Calculated properties

* gas-phase dissociation Al(OMe)3 → Al(OMe)2 + OCH3: PBE0-D3(BJ)//ωB97X-D3(BJ) (remark: not checked against measurements) bond cleavage energy at 0 K 4.59 eV
* the gas-phase dissociation SiCl3(StBu) → SiCl2(StBu) + Cl: B2GP-PLYP-D3(BJ)//ωB97X-D3(BJ) (remark: not checked against measurements) bond cleavage energy at 0 K 4.54 eV
* gas-phase dissociation Ir(thd)(CO)2 → Ir(CO)2 + thd, thd: 2,2,6,6-tetramethyl-3,5-heptanedionato: B2GP-PLYP-D3(BJ)//ωB97X-D3(BJ) (remark: not checked against measurements) bond cleavage energy at 0 K 4.92 eV
* gas-phase Pt(C2H4)(CO)3 fragmentation yielding Pt(C2H4)(CO)2 and CO: r2SCAN-D4//ωB97X-D3(BJ) (remark: not checked against measurements) bond cleavage energy at 0 K 0.40 eV
* the gas-phase dissociation GaCl2(NHtBu) → GaCl2 + NHtBu: PBE0-D3(BJ)//ωB97X-D3(BJ) (remark: not checked against measurements) bond cleavage energy at 0 K 3.31 eV
* gas-phase dissociation HfCl2(OtBu) → HfCl2 + OtBu: r2SCAN-D4//ωB97X-D3(BJ) (remark: not checked against measurements) bond cleavage energy at 0 K 5.47 eV
* BiOCl → BiO + Cl (gas phase): B2GP-PLYP-D3(BJ)//ωB97X-D3(BJ) (remark: not checked against measurements) bond cleavage energy at 0 K 2.82 eV
* gas-phase dissociation GeCl2(NMe3) → GeCl2 + NMe3: PBE0-D3(BJ)//ωB97X-D3(BJ) (remark: not checked against measurements) bond cleavage energy at 0 K 1.16 eV
* SiF3Br → SiF2Br + F (gas phase): ωB97M-V//ωB97X-D3(BJ) (remark: not checked against measurements) bond cleavage energy at 0 K 6.83 eV
* the gas-phase dissociation SiCpMe3 → SiCpMe2 + CH3: B2GP-PLYP-D3(BJ)//ωB97X-D3(BJ) (remark: not checked against measurements) bond cleavage energy at 0 K 3.84 eV
* dissociation of gaseous LiCl into Li and Cl atoms: r2SCAN-D4//ωB97X-D3(BJ) (remark: not checked against measurements) bond cleavage energy at 0 K 4.73 eV
* IrI(CO)3 → Ir(CO)3 + I (gas phase): CCSD(T)//ωB97X-D3(BJ) (remark: not checked against measurements) bond cleavage energy at 0 K 3.01 eV